Calculated properties

| Compound | Space group | Theory | Remark | Result |
|---|---|---|---|---|
| Al₂Co₂GeSi | Imma | DFT-r2SCAN | - | mean nearest-neighbour (NN) distance of silicon for a coordination number of 10 2.574 angstrom |
| barium magnesium phosphide (BaMg₂P₂) | I4/mmm | WC | - | calculated energy gap 0.66 eV |
| zirconium niobium carbide (ZrNb₃C₄) | Pm3̄m | DFT (LDA) | without LO-TO splitting | highest optical phonon frequency at Γ 663 cm^-1 |
| CuFr₅O₂Te | P4/mmm | DFT-HSE06 | - | calculated minimum direct band gap 1.480 eV |